Simulation summary

- monoclinic PdTa2S6 (space group No. 12), C on the S site (site 3 of 3), 1/18 substitution: rVV10 D(E) averaged from about 0.4 eV below to about 0.4 eV above EF 0.225 states/eV per atom